First-principles data

We ran WC on Si₂SnGe (P4̄m2) (remark: doubtful: it includes the strain energy of another functional's geometry) and found that its mixing energy relative to SiSn and SiGe in the F4̄3m structure is 34.05 meV/atom.